| Compound | Case | Theory | Remark | Result |
|---|---|---|---|---|
| Ge–H bond of the SiGe model cluster GeH(SiH<sub>3</sub>)<sub>2</sub>–H oxidized by aqueous H<sub>2</sub>O<sub>2</sub> in the presence of HCl | 3 further explicit waters, etchant at 1 mol/L, its parts already together, one-step oxidation | ωB97M-V/SMD//B3LYP-D4 | this method missed its lab check; B3LYP-D4 and ωB97M-V disagree, so the saddle may be misplaced; ωB97M-V's barriers for Ge and SiGe are far above those from measured etch rates | largest free energy barrier at 25 °C measured from the reactants or any preceding minimum 129.6 kJ/mol; log10(k<sub>Eyring</sub>/s⁻¹) per bond at 25 °C with 1 mol/L pre-associated etchant -9.9 |
| reaction in which H<sub>2</sub>O<sub>2</sub> oxidizes the Si-Si bond of the silicon model cluster SiH(SiH<sub>3</sub>)<sub>2</sub>-SiH<sub>3</sub> in water | 2 further explicit waters, etchant at 1 mol/L, multistep oxidation | LC-ωPBE-D3(BJ)/SMD//B3LYP-D4 | this method missed its lab check | largest free energy barrier at 25 °C measured from the reactants or any preceding minimum 147.9 kJ/mol; log10 of the Eyring rate constant per bond (s⁻¹) at 25 °C and 1 M etchant -13.1 |
| H<sub>3</sub>PO<sub>4</sub>-assisted aqueous-phase reaction GeH(GeH<sub>3</sub>)(OH)-GeH<sub>3</sub> + H2O (Ge–Ge cleavage, Ge cluster model) | 3 further explicit waters, etchant at 1 mol/L, direct path with no adduct | ωB97M-V/C-PCM//B3LYP-D4 | this method missed its lab check; ωB97M-V's barriers for Ge and SiGe are far above those from measured etch rates | largest free energy barrier at 25 °C measured from the reactants or any preceding minimum 165.6 kJ/mol; log10 of the Eyring rate constant per bond (s⁻¹) at 25 °C and 1 M etchant -16.2 |
| aqueous Si(OSiH<sub>3</sub>)(OH)<sub>2</sub>-OSiH<sub>3</sub> + H<sub>3</sub>PO<sub>4</sub> reaction (Si–O cleavage, SiO<sub>2</sub> cluster model) | 1 further explicit water, etchant at 1 mol/L, an alternative to the lowest path found, associative path | r²SCAN-D4/SMD//B3LYP-D4 | this method missed its lab check; a structure keeps a stray imaginary mode | largest free energy barrier at 25 °C measured from the reactants or any preceding minimum 75.4 kJ/mol |
| oxidation of the Si–H bond in the silicon cluster model SiH(SiH<sub>3</sub>)<sub>2</sub>–H by aqueous H<sub>2</sub>O<sub>2</sub> | 1 further explicit water, etchant at 1 mol/L, an alternative to the lowest path found, one-step oxidation | DLPNO-CCSD(T)/CBS//B3LYP-D4 plus ωB97M-V/SMD solvation | this method missed its lab check | largest free energy barrier at 25 °C measured from the reactants or any preceding minimum 164.8 kJ/mol |
| aqueous Si-H hydrolysis of the SiGe model cluster SiH(GeH<sub>3</sub>)(OH)-H by H2O | 3 further explicit waters, in pure water, an alternative to the lowest path found, direct path with no adduct | PBE0-D3(BJ)/SMD//B3LYP-D4 | this method missed its lab check | largest free energy barrier at 25 °C measured from the reactants or any preceding minimum 96.7 kJ/mol |
| F⁻ attack on SiH(SiH<sub>3</sub>)<sub>2</sub>–H (molecular model of silicon) in water with rupture of the Si–H bond | 6 further explicit waters, etchant at 1 mol/L, an alternative to the lowest path found, direct path with no adduct | r²SCAN-D4/SMD//B3LYP-D4 | this method missed its lab check | largest free energy barrier at 25 °C measured from the reactants or any preceding minimum 110.9 kJ/mol |
| aqueous TiF<sub>3</sub>-OTi(OH)<sub>3</sub> + HCl reaction (Ti–O cleavage, TiO<sub>2</sub> cluster model) | 3 further explicit waters, etchant at 1 mol/L, its parts already together, a path on which the metal first binds the new group | ωB97M-V/C-PCM//B3LYP-D4 | this method missed its lab check; the metal has fewer neighbors than in many solids, so may react far more easily than its film; the metal may hold too few waters; ωB97M-V's barriers on metals are below measured ones; forms with a further bridge, which can be much lower, were left out | largest free energy barrier at 25 °C measured from the reactants or any preceding minimum 64.8 kJ/mol; log10(k<sub>Eyring</sub>/s⁻¹) per bond at 25 °C with 1 mol/L pre-associated etchant 1.4 |
| reaction in which H<sub>2</sub>SO<sub>5</sub> oxidizes the Si-Si bond of the silicon model cluster Si(SiH<sub>3</sub>)(OH)<sub>2</sub>-SiH<sub>3</sub> in water | 3 further explicit waters, etchant at 1 mol/L, its parts already together, one-step oxidation | PBE0-D3(BJ)/SMD//B3LYP-D4 | this method missed its lab check | largest free energy barrier at 25 °C measured from the reactants or any preceding minimum 86.4 kJ/mol; log10(k<sub>Eyring</sub>/s⁻¹) per bond at 25 °C with 1 mol/L pre-associated etchant -2.3 |
| the aqueous oxidation of the Ge-Si bond of GeH2-Si on an edge of a ten-atom cage cut from silicon and capped with H, as on a (100) face, with Si elsewhere (a cluster model of SiGe) by H2O2 | 3 further explicit waters, etchant at 1 mol/L, an alternative to the lowest path found, one-step oxidation | ωB97M-V/C-PCM//B3LYP-D4 | this method missed its lab check; ωB97M-V's barriers for Ge and SiGe are far above those from measured etch rates | largest free energy barrier at 25 °C measured from the reactants or any preceding minimum 160.3 kJ/mol |
| aqueous cleavage of the Si-C bond of Si(OH)<sub>3</sub>-CH<sub>2</sub>F (a cluster model of a low-k film, as made or after a plasma) by water | 3 further explicit waters, in pure water, an alternative to the lowest path found, associative path | PBE0-D3(BJ)/SMD//B3LYP-D4 | this method missed its lab check | largest free energy barrier at 25 °C measured from the reactants or any preceding minimum 175.5 kJ/mol |
| attack of aqueous OH⁻ that breaks the Si–Si bond of the Si cluster model SiH<sub>3</sub>-SiH<sub>3</sub> | 1 further explicit water, etchant at 1 mol/L, associative path | r²SCAN-D4/SMD//B3LYP-D4 | this method missed its lab check; with so few waters the barrier may be far off | largest free energy barrier at 25 °C measured from the reactants or any preceding minimum 34.1 kJ/mol; log10 of the Eyring rate constant per bond (s⁻¹) at 25 °C and 1 M etchant 6.8 |
| the aqueous cleavage of the Sn-O bond of Sn(OH)F2-OSn(OH)3 (a cluster model of SnO2) by HF with H3O⁺ | 3 further explicit waters, etchant at 1 mol/L, its parts already together, a path on which the metal first binds the new group | ωB97M-V/C-PCM//B3LYP-D4 | this method missed its lab check; the metal has fewer neighbors than in many solids, so may react far more easily than its film; the metal may hold too few waters; ωB97M-V's barriers on metals are below measured ones; forms with a further bridge, which can be much lower, were left out | largest free energy barrier at 25 °C measured from the reactants or any preceding minimum 60.6 kJ/mol; log10(k<sub>Eyring</sub>/s⁻¹) per bond at 25 °C with 1 mol/L pre-associated etchant 2.2 |
| water-only wet etch step on an oxidized Sn nitride surface (cluster SnF<sub>3</sub>-NHSn(OH)<sub>3</sub>, Sn-N bond hydrolyzed) | 3 further explicit waters, in pure water, hydrolysis | r²SCAN-D4/SMD//B3LYP-D4 | this method missed its lab check; the metal has fewer neighbors than in many solids, so may react far more easily than its film; the metal may hold too few waters; ωB97M-V's barriers on metals are below measured ones; forms with a further bridge, which can be much lower, were left out | largest free energy barrier at 25 °C measured from the reactants or any preceding minimum 90.0 kJ/mol; log₁₀(k<sub>TST</sub>/s⁻¹) per bond (pure H₂O, 25 °C) -3.0 |
| H<sub>2</sub>SO<sub>5</sub>-mediated Si–Si oxidation in water at the SiH(OH)-Si edge unit of a Si(100) cluster model (ten-atom Si cage, dangling bonds saturated with hydrogen) | 3 further explicit waters, etchant at 1 mol/L, its parts already together, an alternative to the lowest path found, one-step oxidation | ωB97M-V/C-PCM//B3LYP-D4 | this method missed its lab check | largest free energy barrier at 25 °C measured from the reactants or any preceding minimum 111.0 kJ/mol |
| Hf–N bond-breaking step in wet etching of surface-oxidized hafnium nitride by aqueous HF with H<sub>3</sub>O⁺ (Hf(OH)<sub>3</sub>-NH<sub>2</sub> cluster) | 3 further explicit waters, etchant at 1 mol/L, its parts already together, a path on which the metal first binds the new group | r²SCAN-D4/SMD//B3LYP-D4 | this method missed its lab check; the metal has fewer neighbors than in many solids, so may react far more easily than its film; the metal may hold too few waters; ωB97M-V's barriers on metals are below measured ones | largest free energy barrier at 25 °C measured from the reactants or any preceding minimum 40.3 kJ/mol; log10(k<sub>Eyring</sub>/s⁻¹) per bond at 25 °C with 1 mol/L pre-associated etchant 5.7 |
| reaction of the HF<sub>2</sub>⁻ anion with Si(OH)<sub>2</sub>F–OSiH<sub>3</sub> (model compound for SiO<sub>2</sub>) that cleaves the Si–O linkage in water | 6 further explicit waters, etchant at 1 mol/L, an alternative to the lowest path found, associative path | LC-ωPBE-D3(BJ)/SMD//B3LYP-D4 | this method missed its lab check | largest free energy barrier at 25 °C measured from the reactants or any preceding minimum 45.7 kJ/mol |
| the aqueous cleavage of the Ti-N bond of Ti(OH)3-NHTi(OH)3 (a cluster model of the oxidised surface of a nitride of Ti) by H3PO4 | 3 further explicit waters, etchant at 1 mol/L, a path on which the metal first binds the new group | PBE0-D3(BJ)/SMD//B3LYP-D4 | this method missed its lab check; rough, as its top isn't a saddle; the metal has fewer neighbors than in many solids, so may react far more easily than its film; the metal may hold too few waters; ωB97M-V's barriers on metals are below measured ones; forms with a further bridge, which can be much lower, were left out | largest free energy barrier at 25 °C measured from the reactants or any preceding minimum 44.3 kJ/mol; log10 of the Eyring rate constant per bond (s⁻¹) at 25 °C and 1 M etchant 5.0 |
| oxidation by H<sub>2</sub>SO<sub>5</sub> in water of the Si-C bond of SiF<sub>3</sub>-CH<sub>2</sub>SiH<sub>3</sub>, a molecular model of SiC or SiCO | 3 further explicit waters, etchant at 1 mol/L, its parts already together, multistep oxidation | ωB97M-V/SMD//B3LYP-D4 | this method missed its lab check; B3LYP-D4 and ωB97M-V disagree, so the saddle may be misplaced; probably too high, as this functional overestimates saddles with a long O-O bond | largest free energy barrier at 25 °C measured from the reactants or any preceding minimum 148.5 kJ/mol; log10(k<sub>Eyring</sub>/s⁻¹) per bond at 25 °C with 1 mol/L pre-associated etchant -13.2 |
| Si-H scission by HF (aq., Si(SiH<sub>3</sub>)<sub>3</sub>-H cluster for Si) | 1 further explicit water, etchant at 1 mol/L, direct path with no adduct | PBE0-D3(BJ)/SMD//B3LYP-D4 | this method missed its lab check | largest free energy barrier at 25 °C measured from the reactants or any preceding minimum 150.2 kJ/mol; log10 of the Eyring rate constant per bond (s⁻¹) at 25 °C and 1 M etchant -13.5 |
| Si–O bond-breaking reaction of SiF<sub>3</sub>-OTi(OH)<sub>3</sub> (a molecular model of titanium silicate) with HF and H<sub>3</sub>O⁺ acting together in water | 3 further explicit waters, etchant at 1 mol/L, its parts already together, an alternative to the lowest path found, associative path | ωB97M-V/C-PCM//B3LYP-D4 | this method missed its lab check; the metal has fewer neighbors than in many solids, so may react far more easily than its film; the metal may hold too few waters; forms with a further bridge, which can be much lower, were left out | largest free energy barrier at 25 °C measured from the reactants or any preceding minimum 43.0 kJ/mol |
| acid hydrolysis of the Ga–N bond in the GaN cluster model GaCl<sub>2</sub>(H<sub>2</sub>O)-NHGa(OH)<sub>2</sub>(H<sub>2</sub>O) by aqueous H<sub>3</sub>O⁺ | 3 further explicit waters, etchant at 1 mol/L, hydrolysis | ωB97M-V/C-PCM//B3LYP-D4 | this method missed its lab check; the metal has fewer neighbors than in many solids, so may react far more easily than its film; the metal may hold too few waters; ωB97M-V's barriers on metals are below measured ones; forms with a further bridge, which can be much lower, were left out | largest free energy barrier at 25 °C measured from the reactants or any preceding minimum 69.5 kJ/mol; log10 of the Eyring rate constant per bond (s⁻¹) at 25 °C and 1 M etchant 0.6 |
| aqueous cleavage of the Si-Ge bond of SiH2-Ge on an edge of a ten-atom cage cut from silicon and capped with H, as on a (100) face, with Si elsewhere (a cluster model of SiGe) by HF2⁻ | 3 further explicit waters, etchant at 1 mol/L, associative path | r²SCAN-D4/SMD//B3LYP-D4 | this method missed its lab check; rough, as its top isn't a saddle; ωB97M-V's barriers for Ge and SiGe are far above those from measured etch rates | largest free energy barrier at 25 °C measured from the reactants or any preceding minimum 74.5 kJ/mol; log10 of the Eyring rate constant per bond (s⁻¹) at 25 °C and 1 M etchant -0.3 |
| oxidation of the Si-Si bond in the silicon cluster model SiH<sub>2</sub>F-SiH<sub>3</sub> by aqueous H<sub>2</sub>O<sub>2</sub>/HF | 3 further explicit waters, etchant at 1 mol/L, its parts already together, one-step oxidation | DLPNO-CCSD(T)/CBS//B3LYP-D4 plus ωB97M-V/SMD solvation | this method missed its lab check | largest free energy barrier at 25 °C measured from the reactants or any preceding minimum 82.1 kJ/mol; log10(k<sub>Eyring</sub>/s⁻¹) per bond at 25 °C with 1 mol/L pre-associated etchant -1.6 |
| the aqueous cleavage of the Si-F bond of Si(OH)3-F by water | 4 further explicit waters, in pure water, associative path | DLPNO-CCSD(T)/CBS//B3LYP-D4 plus ωB97M-V/SMD solvation | this method missed its lab check | largest free energy barrier at 25 °C measured from the reactants or any preceding minimum 88.7 kJ/mol; log₁₀(k<sub>TST</sub>/s⁻¹) per bond (pure H₂O, 25 °C) -2.7 |
| aqueous cleavage of the Si-O bond of Si(OH)3-OB(OH)3⁻ (a cluster model of borosilicate glass) by HO2⁻ (keeping its O-O bond) | 3 further explicit waters, etchant at 1 mol/L, an alternative to the lowest path found, associative path | r²SCAN-D4/SMD//B3LYP-D4 | this method missed its lab check; continuum solvation is poor at so high a charge | largest free energy barrier at 25 °C measured from the reactants or any preceding minimum 70.6 kJ/mol |
| oxidation by aqueous ClO⁻ of the Si-Si back bond of Si(OH)-Si at a corner of an H-capped Si10 cluster ((111) model) | 3 further explicit waters, etchant at 1 mol/L, an alternative to the lowest path found, multistep oxidation | PBE0-D3(BJ)/SMD//B3LYP-D4 | this method missed its lab check; only the oxidant's O transfer was searched, and its Cl transfer may be much faster | largest free energy barrier at 25 °C measured from the reactants or any preceding minimum 45.9 kJ/mol |
| the aqueous cleavage of the Ga-N bond of GaCl2(H2O)-NHGa(OH)2(H2O) (a cluster model of GaN) by F⁻ | 3 further explicit waters, etchant at 1 mol/L, a path on which the metal first binds the new group | r²SCAN-D4/SMD//B3LYP-D4 | this method missed its lab check; the metal has fewer neighbors than in many solids, so may react far more easily than its film; the metal may hold too few waters; ωB97M-V's barriers on metals are below measured ones; forms with a further bridge, which can be much lower, were left out | largest free energy barrier at 25 °C measured from the reactants or any preceding minimum 51.7 kJ/mol; log10 of the Eyring rate constant per bond (s⁻¹) at 25 °C and 1 M etchant 3.7 |
| Si–Si oxidation by HO<sub>2</sub>⁻(aq) in silicon modeled as the SiF<sub>3</sub>-SiH(SiH<sub>3</sub>)<sub>2</sub> cluster | 3 further explicit waters, etchant at 1 mol/L, a second alternative to the lowest path found, multistep oxidation | r²SCAN-D4/SMD//B3LYP-D4 | this method missed its lab check; rough, as a constrained structure stands in for a saddle | largest free energy barrier at 25 °C measured from the reactants or any preceding minimum 45.0 kJ/mol |
| the aqueous cleavage of the Si-N bond of Si(NH2)2(OH)-NH2 (a cluster model of silicon nitride) by H2F3⁻ | 3 further explicit waters, etchant at 1 mol/L, a second alternative to the lowest path found, associative path | LC-ωPBE-D3(BJ)/SMD//B3LYP-D4 | this method missed its lab check; ωB97M-V's Si-N barriers are far below those from measured etch rates | largest free energy barrier at 25 °C measured from the reactants or any preceding minimum 36.7 kJ/mol |
| the aqueous oxidation of the Si-Si bond of Si(OH)2-Si on an edge of a ten-atom cage cut from silicon and capped with H, as on a (100) face (a cluster model of silicon) by H2O2 with HCl | 3 further explicit waters, etchant at 1 mol/L, its parts already together, an alternative to the lowest path found, multistep oxidation | LC-ωPBE-D3(BJ)/SMD//B3LYP-D4 | this method missed its lab check | largest free energy barrier at 25 °C measured from the reactants or any preceding minimum 126.9 kJ/mol |
| the aqueous cleavage of the Si-Si bond of Si(OH)3-SiH2F (a cluster model of silicon) by F⁻ | 3 further explicit waters, etchant at 1 mol/L, associative path | r²SCAN-D4/SMD//B3LYP-D4 | this method missed its lab check | largest free energy barrier at 25 °C measured from the reactants or any preceding minimum 50.1 kJ/mol; log10 of the Eyring rate constant per bond (s⁻¹) at 25 °C and 1 M etchant 4.0 |